First-principles data

r2SCAN gives a Hf2Co17(10-10) slab (R-3m, #166) a surface energy of 2.37 J/m2.
r2SCAN predicts that the (301) surface of Sr2CuTeO6 (I4/m) has a surface energy of 1.21 J/m2.
r2SCAN+rVV10 gives a Na2CaI4(110) slab (Cmmm, #65) a surface energy of 0.22 J/m2.
r2SCAN gives a Mn7Fe(110) slab (Fm-3m, #225) a surface energy of 1.86 J/m2.